DFT results

crystal  case  method  remark  result
Ti(HCl)(NH)Cl adsorbed on N/Ti-terminated TiN(100)  -  rev-vdW-DF2  -  shortest Ti–N bond length between adsorbate and surface 1.94 Å; d_min(Ti_ads-Ti_surf) 2.83 Å; shortest Cl–Ti bond length between adsorbate and surface 2.71 Å; shortest N–Ti bond length between adsorbate and surface 2.08 Å; largest Ti-Cl bond length inside the adsorbate 2.69 Å; d(Cl–H) in the adsorbate 1.34 Å
Ti(OiPr)4 adsorbed on bare cubic TaN(100), distorted  adsorbed without dissociation, 0.65/nm²  rev-vdW-DF2  the thin slab distorts; the surface is metastable, as it has a lower form  shortest bond from adsorbate Ti to surface N 2.00 Å